First-principles data

## AlB2-type BaGa₂ (space group P6/mmm, #191)
r2SCAN meta-GGA results
unit-cell parameter a: 4.411 Å
unit-cell edge length c: 5.137 Å
experiment: a = 4.432, c = 5.064 Å (AlB2 type)

## BaSe₄TiZn (space group P4/nbm, #125)
HSE06 hybrid DFT results
ΔH_f: -1.45 eV per atom

## IrPt₃Sb₈ (space group R3̄, #148)
r2SCAN meta-GGA results
computed band-gap energy: 0.00 eV

## Co2AlGe2 (space group P-3m1), (0001) surface, 9.4 Å film
DFT-LDA results
computed band-gap energy: 0.00 eV

## Ca₃LaSn₁₂ (space group P4/mmm, #123), neutral tin vacancy (site 3 of 5), 32-atom cell, from the pure elements
MACE-MPA-0 (machine-learned potential) results
defect formation enthalpy ΔH_f: 0.56 eV

## As₂Se₃ (space group C2/m, #12)
HSE06@PBE results
computed band-gap energy: 1.06 eV
experiment: As2Se3 (amorphous): optical gap = 1.76 eV (300 K, liquid quenched)

## GdPtSi, (110) surface slab, about 7 Å thick, with Ni for the outermost Pt
HSEsol results
net spin moment: 2.48 μB/atom

## (010)-oriented MoN₆Sc₅ surface (space group C2/m, #12), 9.3 Å film
HSE06 hybrid DFT results
computed band-gap energy: 0.00 eV

## Cu₁₄InZn (space group P4/mmm, #123)
r2SCAN+SOC results
electronic density of states near the Fermi level (within about 0.4 eV): 0.286 states/eV per atom

## (001)-oriented Mg₂PtSr surface (space group Cmcm, #63), 4.1 Å film
v2-sregTM results
electronic density of states near the Fermi level (within about 0.2 eV): 0.469 states/eV per atom

## (100)-oriented AgAl₂SiSr surface (space group Imm2, #44), 8.4 Å film
DFT (PBEsol) results
electronic density of states near the Fermi level (within about 0.2 eV): 0.430 states/eV per atom

## ordered Zr₀.₅Ti₀.₅SeTe (space group P2/m, #10), isolated sheet, 3 layers
DFT-LDA results
work function Φ: 5.31 eV